Computed values

Within r2SCAN+rVV10, a B_Sb center in cubic Al4Sb3As (space group P-43m) (atomically ordered alloy) is found to have a distance from the B atom to its nearest neighbour, Al (charge -1) of 2.13 Å and a displacement of the B atom from the lattice site (charge -1) of 0.02 Å.